Computed values

formula  case  functional  (11-20) out-of-plane strain [%]
LiNbO3-type lithium tantalate  (11-20) in-plane biaxial strain of +1.2%  GGA-PBEsol  -0.700